Compound	Space group	Case	Theory	Ionization energy [eV]
(11$\bar{2}$0) NaLiBe$_2$As$_2$ surface	P$\bar{3}$m1	9.5 Å thick film	PBEsol	4.53
Mn$_2$GeI$_6$	-	freestanding sheet	HSE06	6.55